Computed values

4H-SiC (space group P6$_{3}$mc, #186), magnesium–scandium complex ($\mathrm{Mg_{Si}}$–$\mathrm{Sc_{Si}}$), 4H polytype, charge -1, spin 1, on the hexagonal site of Si and the quasi-cubic site of Si, about C1 symmetry, nucleus: Mg with 4 C at 2.06 to 2.14 Å, part of the defect, 2.09 Å from the atom with the most spin by PBEsol on HSE06 geometries (remark: the ground state is unsure) -> quadrupole coupling eQVzz/h of ²⁵Mg -11.1 MHz, net spin on the atom (in its Voronoi cell) 0.066 electrons
rocksalt MgO, lithium atom occupying a magnesium lattice site ($\mathrm{Li_{Mg}}$), charge 0, spin 1/2, about C4v symmetry, nucleus: Mg with 6 O at 2.01 to 2.21 Å, 2.21 Å from the atom with the most spin by DD-PBE0 on HSE06 geometries (remark: HSE06, which gave the structure, may spread the hole too far) -> quadrupole coupling eQVzz/h of ²⁵Mg 6.22 MHz, net spin on the atom (in its Voronoi cell) 0.006 electrons
hexagonal BN, magnesium–magnesium complex ($\mathrm{Mg_{B}}$–$\mathrm{Mg_{B}}$), at the measured lattice, charge -1, spin 1/2, about C1 symmetry, nucleus: Mg with 4 N at 1.89 to 2.37 Å, part of the defect, 2.0 Å from the atom with the most spin by r2SCAN on HSE06 geometries (remark: this charge is never the stable one) -> quadrupole coupling eQVzz/h of ²⁵Mg -15.5 MHz, net spin on the atom (in its Voronoi cell) -0.003 electrons
bixbyite In2O3 (space group Ia-3), Mg on In's site next to Sn on In's site, charge +1, spin 1/2, on the In site with 6 O at a mean 2.18 Å and the In site with 6 O at a mean 2.19 Å, about C1 symmetry, nucleus: Mg with 6 O at 2.09 to 2.24 Å, part of the defect, 2.09 Å from the atom with the most spin by r2SCAN on HSE06 geometries -> quadrupole coupling eQVzz/h of ²⁵Mg 5.30 MHz, net spin on the atom (in its Voronoi cell) -0.007 electrons